Computed values

Calculations on Mn2CoZn in No. 99 (at 2.5 GPa) with GGA-PBEsol (remark: doubtful) yield a softest optical mode frequency at q = 0 (negative if unstable) of 170.3 cm^-1.